Simulation summary

With optB88-vdW//rev-vdW-DF2, we obtain for CH₃CH(CH₃)OH(ad) → CH₃CH(CH₃)O(ad) + H(ad) on EtCp/Rh(111) (EtCp precoverage 1.9 × 10¹⁴ cm⁻²) (1.57 nm² cell) (remark: the same calculation in rev-vdW-DF2 missed its lab check on clean surfaces' barriers; it binds differently on the clean surface; the clean surface's cell may differ in width) a ΔETS relative to the clean surface (gas-phase reference for both) of -0.10 eV.
With rev-vdW-DF2, we obtain for the CH₃CH(CH₃)OH* → CH₃CH(CH₃)O* + H* step on an Ru(0001) slab with 1.9 chd per nm² already adsorbed (1.59 nm² cell, chd: 1,3-cyclohexadiene) (remark: this method missed its lab check on clean surfaces' barriers; the clean surface's cell may differ in width) a ΔETS relative to the clean surface (gas-phase reference for both) of -0.08 eV.
With optB88-vdW//rev-vdW-DF2, we obtain for the reaction HI* → H* + I* on Mo(110) precovered with 1.7 C6H6 per nm² (1.75 nm² cell) (remark: the same calculation in rev-vdW-DF2 missed its lab check on clean surfaces' barriers; the clean surface was searched harder than the layer; the clean surface's cell may differ in width; the clean surface's value is doubtful) a ΔETS relative to the clean surface (gas-phase reference for both) of -0.01 eV.
Calculations on the reaction (CH3)2NNH2* → N(CH3)2* + NH2* on Ir(111) precovered with 1.9 (MeCp) per nm² (1.61 nm² cell) with optB88-vdW//rev-vdW-DF2 (remark: the same calculation in rev-vdW-DF2 missed its lab check on clean surfaces' barriers; the clean surface's cell may differ in width) yield a ΔETS relative to the clean surface (gas-phase reference for both) of 0.52 eV.